Task: estimate the SevenNet-l3i5 (machine-learned potential) result for the niobium selenide Nb2Se5 in C2/m (remark: without LO-TO splitting).
Answer: highest optical phonon frequency at Γ 263 cm^-1

Q: What does PET-OMat-S (machine-learned potential) give for the tin tungsten oxide SnW3O8 in R-3 (remark: without LO-TO splitting)?
A: The highest optical phonon frequency at Γ is 625 cm^-1.

Task: estimate the r²SCAN result for Ga4P3As in Amm2 (at 3 GPa) (remark: without LO-TO splitting).
Answer: highest optical phonon frequency at Γ 379 cm^-1

Q: What does PBE give for NaCl-type lanthanum arsenide (-3.6% biaxial strain in (001), no Poisson relaxation) (remark: without LO-TO splitting)?
A: The highest optical phonon frequency at Γ is 159 cm^-1.

Q: What does SevenNet-l3i5 (machine-learned potential) give for zinc metastannate in C2/m (remark: without LO-TO splitting)?
A: The highest optical phonon frequency at Γ is 648 cm^-1.

Task: estimate the MACE-MPA-0+D3(BJ) (machine-learned potential) result for the indium chromium oxide In2CrO6 in P-31m (-3% uniaxial deformation along [0001]) (remark: without LO-TO splitting).
Answer: highest optical phonon frequency at Γ 581 cm^-1

Task: estimate the Stillinger-Weber (force field) result for Zn4TeSe3 in R3m (remark: without LO-TO splitting).
Answer: highest optical phonon frequency at Γ 327 cm^-1

Q: What does PBEsol give for Na2CdSe2 in Ibam (on the lattice of Na2ZnSe2) (remark: without LO-TO splitting)?
A: The highest optical phonon frequency at Γ is 231 cm^-1.